Computed values

compound  symmetry  functional  density of states at the Fermi level with spin-orbit coupling [per eV per atom]
Sc2ZrSn  No. 123  DFT (r2SCAN)  0.87